First-principles data

monoclinic C₅NCl₅ in Pc; r²SCAN+rVV10 shifted to the HSE06 gap; onset of direct absorption at 1 per μm 4.42 eV; theoretical onset above band gap 0.08 eV; onset of direct absorption at 10 per μm 4.49 eV; direct absorption at 589 nm 0.00 per μm; efficiency of an ideal solar cell 0.5 μm thick by direct absorption 0.0 %
Sr5CaSe6 in C2/m; r²SCAN+rVV10 shifted to the HSE06 gap; onset of direct absorption at 1 per μm 3.69 eV; theoretical onset above band gap 0.64 eV; onset of direct absorption at 10 per μm 3.83 eV; direct absorption at 589 nm 0.00 per μm; efficiency of an ideal solar cell 0.5 μm thick by direct absorption 0.5 %
KYF4 in P31; r²SCAN shifted to the HSE06 gap; onset of direct absorption at 1 per μm 9.32 eV; theoretical onset above band gap 0.16 eV; onset of direct absorption at 10 per μm 10.16 eV; direct absorption at 589 nm 0.00 per μm; efficiency of an ideal solar cell 0.5 μm thick by direct absorption 0.0 %
rhombohedral Rb₂Ti(BO₃)₂ in R3̄m; r²SCAN shifted to the HSE06 gap; onset of direct absorption at 1 per μm 4.34 eV; theoretical onset above band gap 0.75 eV; onset of direct absorption at 10 per μm 4.62 eV; direct absorption at 589 nm 0.00 per μm; efficiency of an ideal solar cell 0.5 μm thick by direct absorption 0.0 %
monoclinic rubidium carbonate (Rb₂CO₃) in P2₁/c; r²SCAN shifted to the HSE06 gap; onset of direct absorption at 1 per μm 6.82 eV; theoretical onset above band gap 1.51 eV; onset of direct absorption at 10 per μm 8.00 eV; direct absorption at 589 nm 0.00 per μm; efficiency of an ideal solar cell 0.5 μm thick by direct absorption 0.0 %
monoclinic pertechnetyl fluoride (TcO₃F) in P2₁/c; r²SCAN+rVV10 shifted to the HSE06 gap; onset of direct absorption at 1 per μm 3.98 eV; theoretical onset above band gap 0.10 eV; onset of direct absorption at 10 per μm 4.01 eV; direct absorption at 589 nm 0.00 per μm; efficiency of an ideal solar cell 0.5 μm thick by direct absorption 0.0 %
Co2ZrGe4O12 in P4/nbm; r²SCAN+U shifted to the HSE06 gap; onset of direct absorption at 1 per μm 4.85 eV; theoretical onset above band gap 0.75 eV; onset of direct absorption at 10 per μm 5.66 eV; direct absorption at 589 nm 0.00 per μm; efficiency of an ideal solar cell 0.5 μm thick by direct absorption 0.0 %
orthorhombic LiMnGeO₄ in Imma; r²SCAN+U shifted to the HSE06 gap; onset of direct absorption at 1 per μm 3.10 eV; theoretical onset above band gap 0.18 eV; onset of direct absorption at 10 per μm 3.33 eV; direct absorption at 589 nm 0.00 per μm; efficiency of an ideal solar cell 0.5 μm thick by direct absorption 3.2 %
orthorhombic sodium disilicate (Na₂Si₂O₅) in Pbcn; r²SCAN shifted to the HSE06 gap; onset of direct absorption at 1 per μm 6.71 eV; theoretical onset above band gap 0.38 eV; onset of direct absorption at 10 per μm 8.11 eV; direct absorption at 589 nm 0.00 per μm; efficiency of an ideal solar cell 0.5 μm thick by direct absorption 0.0 %
monoclinic Mg₂NiBr₆ in C2/m; r²SCAN+U+rVV10 shifted to the HSE06 gap; onset of direct absorption at 1 per μm 3.87 eV; theoretical onset above band gap 0.20 eV; onset of direct absorption at 10 per μm 4.19 eV; direct absorption at 589 nm 0.00 per μm; efficiency of an ideal solar cell 0.5 μm thick by direct absorption 0.2 %
monoclinic NaBaBSe₃ in C2/m; r²SCAN+rVV10 shifted to the HSE06 gap; onset of direct absorption at 1 per μm 3.25 eV; theoretical onset above band gap 0.65 eV; onset of direct absorption at 10 per μm 3.68 eV; direct absorption at 589 nm 0.00 per μm; efficiency of an ideal solar cell 0.5 μm thick by direct absorption 2.7 %
double perovskite Ca₂InSbO₆; r²SCAN shifted to the HSE06 gap; onset of direct absorption at 1 per μm 4.40 eV; theoretical onset above band gap 0.30 eV; onset of direct absorption at 10 per μm 4.87 eV; direct absorption at 589 nm 0.00 per μm; efficiency of an ideal solar cell 0.5 μm thick by direct absorption 0.0 %
triclinic MgFeAlCr₃O₈ in P1; r²SCAN+U shifted to the HSE06 gap; onset of direct absorption at 1 per μm 3.30 eV; theoretical onset above band gap 0.05 eV; onset of direct absorption at 10 per μm 4.61 eV; direct absorption at 589 nm 0.00 per μm; efficiency of an ideal solar cell 0.5 μm thick by direct absorption 2.2 %
monoclinic SrPb₂O₂Br₂ in C2/m; r²SCAN+rVV10 shifted to the HSE06 gap; onset of direct absorption at 1 per μm 3.45 eV; theoretical onset above band gap 0.07 eV; onset of direct absorption at 10 per μm 4.45 eV; direct absorption at 589 nm 0.00 per μm; efficiency of an ideal solar cell 0.5 μm thick by direct absorption 1.4 %
triclinic C₁₀H₂₁NO₇Zn in P1̄; r²SCAN+rVV10 shifted to the HSE06 gap; onset of direct absorption at 1 per μm 6.68 eV; theoretical onset above band gap 0.11 eV; onset of direct absorption at 10 per μm 7.59 eV; direct absorption at 589 nm 0.00 per μm; efficiency of an ideal solar cell 0.5 μm thick by direct absorption 0.0 %
tetragonal CsK₂TaO₄ in I4̄2m; r²SCAN shifted to the HSE06 gap; onset of direct absorption at 1 per μm 6.07 eV; theoretical onset above band gap 0.73 eV; onset of direct absorption at 10 per μm 7.03 eV; direct absorption at 589 nm 0.00 per μm; efficiency of an ideal solar cell 0.5 μm thick by direct absorption 0.0 %